Calculated properties

| Crystal | Space group | Method | Crystallographic density D_x [g/cc] | Mean nearest-neighbour (NN) spacing [angstrom] | Cell parameter a [angstrom] | c-axis length [angstrom] | Mean Be–neighbor distance (12 nearest neighbors) [angstrom] | Mean Ca–neighbor distance (12 nearest neighbors) [angstrom] |
|---|---|---|---|---|---|---|---|---|
| CaBe3 | No. 194 | r²SCAN | 1.741 | 2.364 | 6.353 | 3.663 | 2.651 | 3.140 |